Simulation summary

* Sb3InGa2Se6Te3, sheet: r2SCAN+rVV10 (remark: doubtful: it includes the strain energy of another functional's geometry) energy of mixing from SbGaSe2Te and SbInSe2Te as such sheets -1.967 meV/atom